First-principles data

SrMgAl4 in No. 191 / DFT-HSE06 (remark: doubtful: it includes the strain energy of another functional's geometry) / formation energy per atom: -0.15 eV atom⁻¹